| Crystal | Space group | Theory | Result |
|---|---|---|---|
| Ta₅V₂C₇ | R-3m, rhombohedral | DFT (PBEsol) | elastic tensor component C33 563.8 GPa; elastic tensor component C44 258.5 GPa; Poisson's ratio (Voigt–Reuss–Hill average) 0.228 |
| Cu2SiTe4 | I-42m | DFT (PBEsol) | elastic tensor component C33 54.49 GPa; elastic tensor component C44 12.89 GPa; Poisson's ratio (Voigt–Reuss–Hill average) 0.381 |
| Na₃BrI₂ | I4/mmm, tetragonal | DFT (PBEsol) | elastic tensor component C33 37.88 GPa; elastic tensor component C44 7.52 GPa; Poisson's ratio (Voigt–Reuss–Hill average) 0.268; aggregate compressional wave velocity V_P 2.933 km s⁻¹; transverse sound velocity v_t of the polycrystalline aggregate 1.651 km s⁻¹; Debye temperature from elastic constants 174.6 K |
| Nb₆InS₈ | P3, trigonal | HSE06 hybrid DFT | elastic tensor component C33 253.7 GPa; elastic tensor component C44 75.10 GPa; Poisson's ratio (Voigt–Reuss–Hill average) 0.229 |
| Cd2SPo | I-42d | r2SCAN meta-GGA | elastic tensor component C33 56.38 GPa; elastic tensor component C44 21.26 GPa; Poisson's ratio (Voigt–Reuss–Hill average) 0.362; aggregate compressional wave velocity V_P 3.231 km s⁻¹; transverse sound velocity v_t of the polycrystalline aggregate 1.504 km s⁻¹; Debye temperature from elastic constants 160.2 K |
| Sc3GeS2 | P-3m1 | HSE06 hybrid DFT | elastic tensor component C33 152.8 GPa; elastic tensor component C44 73.84 GPa; Poisson's ratio (Voigt–Reuss–Hill average) 0.227 |
| ordered Cd₀.₂₅Zn₀.₇₅O | I-42m, tetragonal | DFT (PBEsol) | elastic tensor component C33 149.7 GPa; elastic tensor component C44 50.94 GPa; Poisson's ratio (Voigt–Reuss–Hill average) 0.390; aggregate compressional wave velocity V_P 5.385 km s⁻¹; transverse sound velocity v_t of the polycrystalline aggregate 2.289 km s⁻¹; Debye temperature from elastic constants 330.1 K |
| BaSrRhGe | R3m, rhombohedral | DFT (PBEsol) | elastic tensor component C33 26.76 GPa; elastic tensor component C44 2.08 GPa; Poisson's ratio (Voigt–Reuss–Hill average) 0.354 |
| Sc3Zn4Si2 | P-62m | r2SCAN meta-GGA | elastic tensor component C33 185.7 GPa; elastic tensor component C44 96.56 GPa; Poisson's ratio (Voigt–Reuss–Hill average) 0.195; aggregate compressional wave velocity V_P 6.370 km s⁻¹; transverse sound velocity v_t of the polycrystalline aggregate 3.921 km s⁻¹; Debye temperature from elastic constants 506.8 K |
| Y4InSe2S | I4/mmm | HSE06 hybrid DFT | elastic tensor component C33 183.5 GPa; elastic tensor component C44 29.98 GPa; Γ-point frequency of the computational cell's topmost phonon branch 259.7 cm⁻¹; ΔE_mix vs. I4/mmm Y₄InSe₃ and I4/mmm Y₄InS₃ 3.184 meV atom⁻¹; Poisson's ratio (Voigt–Reuss–Hill average) 0.248; aggregate compressional wave velocity V_P 4.893 km s⁻¹ |
| HfTi₂Ga₂ | P4/mbm, tetragonal | DFT (PBEsol) | elastic tensor component C33 186.8 GPa; elastic tensor component C44 102.3 GPa; Poisson's ratio (Voigt–Reuss–Hill average) 0.233 |
| SbH₄I | P4/nmm, tetragonal | rev-vdW-DF2 | elastic tensor component C33 25.64 GPa; elastic tensor component C44 13.19 GPa; Γ-point frequency of the computational cell's topmost phonon branch 1885 cm⁻¹; Poisson's ratio (Voigt–Reuss–Hill average) 0.281 |
| FrKCl₂ | R-3m, rhombohedral | PBEsol+SOC | elastic tensor component C33 24.11 GPa; elastic tensor component C44 12.15 GPa; Poisson's ratio (Voigt–Reuss–Hill average) 0.292; aggregate compressional wave velocity V_P 2.608 km s⁻¹; transverse sound velocity v_t of the polycrystalline aggregate 1.414 km s⁻¹; Debye temperature from elastic constants 141.6 K |
| SrPdP | P6₃/mmc, hexagonal | DFT (PBEsol) | elastic tensor component C33 106.0 GPa; elastic tensor component C44 33.33 GPa; Poisson's ratio (Voigt–Reuss–Hill average) 0.316; aggregate compressional wave velocity V_P 4.716 km s⁻¹; transverse sound velocity v_t of the polycrystalline aggregate 2.446 km s⁻¹; Debye temperature from elastic constants 293.4 K |
| CaZnO₂ | P3₁21, trigonal | DFT (PBEsol) | elastic tensor component C33 146.2 GPa; elastic tensor component C44 27.44 GPa; Poisson's ratio (Voigt–Reuss–Hill average) 0.427; aggregate compressional wave velocity V_P 5.638 km s⁻¹; transverse sound velocity v_t of the polycrystalline aggregate 2.016 km s⁻¹; Debye temperature from elastic constants 285.7 K |
| SrPtGa₃ | I4mm, tetragonal | DFT (PBEsol) | elastic tensor component C33 133.6 GPa; elastic tensor component C44 35.44 GPa; Poisson's ratio (Voigt–Reuss–Hill average) 0.318; aggregate compressional wave velocity V_P 3.858 km s⁻¹; transverse sound velocity v_t of the polycrystalline aggregate 1.992 km s⁻¹; Debye temperature from elastic constants 244.4 K |
| Mo₂CoNi₂Si₄ | P-3m1, trigonal | DFT (PBEsol) | elastic tensor component C33 298.5 GPa; elastic tensor component C44 72.81 GPa; Poisson's ratio (Voigt–Reuss–Hill average) 0.332; aggregate compressional wave velocity V_P 6.712 km s⁻¹; transverse sound velocity v_t of the polycrystalline aggregate 3.364 km s⁻¹; Debye temperature from elastic constants 469.5 K |
| Hf₆GaBi₂ | P-62m, hexagonal | HSE06 hybrid DFT | elastic tensor component C33 158.9 GPa; elastic tensor component C44 66.46 GPa; Poisson's ratio (Voigt–Reuss–Hill average) 0.274; aggregate compressional wave velocity V_P 3.875 km s⁻¹; transverse sound velocity v_t of the polycrystalline aggregate 2.161 km s⁻¹; Debye temperature from elastic constants 255.5 K |
| Ru₃Ir₂Ni | P3m1, trigonal | DFT (PBEsol) | elastic tensor component C33 600.5 GPa; elastic tensor component C44 117.8 GPa; Poisson's ratio (Voigt–Reuss–Hill average) 0.294; aggregate compressional wave velocity V_P 5.933 km s⁻¹; transverse sound velocity v_t of the polycrystalline aggregate 3.204 km s⁻¹; Debye temperature from elastic constants 450.6 K |
| Ru₃CuAl₄ | P4/mmm, tetragonal | DFT (PBEsol) | elastic tensor component C33 297.9 GPa; elastic tensor component C44 117.7 GPa; Poisson's ratio (Voigt–Reuss–Hill average) 0.271 |
| Sr₄Pt₂Pd | R-3m, rhombohedral | DFT (PBEsol) | elastic tensor component C33 67.39 GPa; elastic tensor component C44 25.33 GPa; Γ-point frequency of the computational cell's topmost phonon branch 141.3 cm⁻¹; Poisson's ratio (Voigt–Reuss–Hill average) 0.307; aggregate compressional wave velocity V_P 3.168 km s⁻¹; transverse sound velocity v_t of the polycrystalline aggregate 1.673 km s⁻¹ |
| Ti₂RhSi₂ | P4/mbm, tetragonal | DFT (PBEsol) | elastic tensor component C33 263.3 GPa; elastic tensor component C44 130.3 GPa; Poisson's ratio (Voigt–Reuss–Hill average) 0.234; aggregate compressional wave velocity V_P 7.599 km s⁻¹; transverse sound velocity v_t of the polycrystalline aggregate 4.480 km s⁻¹; Debye temperature from elastic constants 608.7 K |
| RhPCl₂ | P3m1, trigonal | vdW-DF2 | elastic tensor component C33 45.96 GPa; elastic tensor component C44 6.54 GPa; Poisson's ratio (Voigt–Reuss–Hill average) 0.301 |
| Cd₂HgZn₃Se₆ | P3m1, trigonal | DFT (PBEsol) | elastic tensor component C33 106.3 GPa; elastic tensor component C44 15.87 GPa; Poisson's ratio (Voigt–Reuss–Hill average) 0.348 |